Simulation summary

[DFT (r2SCAN)] triclinic SrLa7Cr4Ru4O24 (P1): atomic volume = 12.1 A^3/atom
[DFT (r2SCAN)] rhombohedral GdCuO2 (R-3m): atomic volume = 16.0 A^3/atom
[r2SCAN+rVV10] tetragonal Cs2MgTe2 (P4_2/mcm): atomic volume = 43.8 A^3/atom
[r2SCAN+rVV10] rhombohedral Ca3MgSnTe5 (R3m): atomic volume = 30.8 A^3/atom